Simulation summary

[r²SCAN] triclinic CaPF7 (P-1, #2), neutral missing fluorine atom (v(F)), under F-rich conditions, 2i site with fractional coordinates 0.43, 0.57, 0.31: E_f (unrelaxed) = 5.29 eV, change in total magnetic moment = 1 Bohr magnetons
[r2SCAN with HSE06 band edges] rhombohedral PtZnBa3O6 (R-3c, #167), potassium on the barium site (K(Ba)) (remark: further charges may be stable): number of unpaired electrons (q = 0) = 1, number of unpaired electrons (q = -1) = 0.00
[r2SCAN+rVV10] (110) monoclinic GaInCu2Te2Se2 surface (C2, #5), top layer Cu, then Se, from the bulk band edges: conduction band minimum below the vacuum level = 4.6 eV
[r2SCAN+rVV10] Bi3Se4 (R-3m), dilute Si solute (remark: it replaces Se; with a chemical potential of -0.73 eV for the replaced atom): solution energy relative to the elemental solute = 0.14 eV